HSE06 predicts that Ga11ScGe6O30 (P1) (remark: doubtful: it includes the strain energy of another functional's geometry) has a ΔH_mix relative to Sc2GeO5 (C2/c) and Ga2GeO5 (C2/c) of 8.241 meV/atom.